DFT results

When Al2S2Se3Zn2 (P-3m1, No. 164) is calculated with rVV10, the bulk modulus K is 43 GPa. We ran HSE12 on NbRu2 (Fd-3m, No. 227) and found that its bulk modulus K is 299 GPa. When Si2TaTi (Amm2, No. 38) is calculated with HSE06, the bulk modulus K is 190 GPa. We ran PET-OMat-S (machine-learned potential) on Ag8In (I4/mmm) and found that its bulk modulus K is 86 GPa. We ran MACE-MPA-0 (machine-learned potential) on PbReF6 (R-3) and found that its bulk modulus K is 19 GPa. We ran PBEsol on As2Bi2CdHg (Pm, No. 6) and found that its bulk modulus K is 42 GPa. When AsGd2O2 (I4/mmm, No. 139) is calculated with SevenNet-l3i5 (machine-learned potential), the bulk modulus K is 65 GPa. We ran PET-MAD-S 1.6 (machine-learned potential) on Ta3Mo3Pt2 (R32) and found that its bulk modulus K is 197 GPa. We ran PBEsol on CsNa2Sc3Se6 (Cm) and found that its bulk modulus K is 43 GPa. We ran PET-OMat-S (machine-learned potential) on CGeTa2 (P63/mmc, No. 194) and found that its bulk modulus K is 207 GPa. We ran SevenNet-0 (machine-learned potential) on LaScZn4 (P6/mmm, No. 191) and found that its bulk modulus K is 61 GPa. We ran PET-OMat-S (machine-learned potential) on GaIn2Sb3 (I-4m2, No. 119) and found that its bulk modulus K is 37 GPa.